First-principles data

As on Al's site near the interface of Al2O3 on cation-terminated In0.5Ga0.5As(001), 2.1 Å into the amorphous Al2O3 from interface 1, the upper cation-terminated (001) face of In0.5Ga0.5As against Al2O3, at a site bonded to 6 O
functional: TASK
remark: one site in one model; a metastable level in HSE06; the same calculation in HSE06 missed its lab check
Fermi level position above the In0.5Ga0.5As VBM where the stable charge state changes between +2 and +1: 0.68 eV